Calculated properties

The (001) facet of Mg2GaAl2 intermetallic (space group #10) (6.9 Å thick film) was studied in DFT-LDA (remark: doubtful), where its work function equals 4.17 eV.
A neutral aluminum vacancy (VAl) (site 2 of 2) in TiPd4Al3 intermetallic (space group #166) (periodic cell with 32 atoms) was studied in DFT (PBEsol), where its density of states within about 0.4 eV of the Fermi level equals 0.564 states/eV per atom.